Calculated properties

Rh2IrIn3 (No. 65) was studied in r²SCAN, where its volume equals 16.6 A^3/atom.